DFT results

[r2SCAN+rVV10] Sr₃Cu₄Ge₄ [Immm]: formation energy = -0.45 eV/atom
[r2SCAN+rVV10] Ba₂Zr₇O₁₆ [R3̄]: shear modulus G = 88 GPa, Young modulus = 229 GPa
[DFT-LDA] Sc₂GaTe [P6₃/mmc]: mass density = 5.40 g/cc, decomposition energy ΔE_d (compound minus competing phases) = 187 meV atom⁻¹, total density of states (TDOS) at E_F = 0.58 per eV per atom
[r2SCAN+rVV10] ZrP₂S₇ [Fddd], (111)-oriented surface: valence band maximum below the vacuum level = 6.21 eV
[the study of adsorption in HSE06 (starting from r2SCAN's structures)] Ir2ZrSi [Cmcm], (112) surface: E_ad of H using HSE06 = -1.045 eV
[r2SCAN meta-GGA] V₆O₁₃ [C2/m], (001)-oriented surface: WF = 5.24 eV
[r2SCAN meta-GGA] Ba₃CdTa₂O₉ [P3̄m1]: self-trapped electron level depth = 0.85 eV, self-trapping energy E_ST for electrons = 0.24 eV
[r2SCAN meta-GGA] ThCo2Ge2 [I4/mmm], no spin: V/N = 16.4 Å³ per atom